Simulation summary

When ZnBeSi<sub>2</sub>N<sub>4</sub> (I-4) is calculated with HSE06, the volume per atom is 9 Å^3/atom.

We ran r2SCAN+rVV10 on Rb4Na2Li2SrCa7I24 (P1) and found that its volume per atom is 43 Å^3/atom.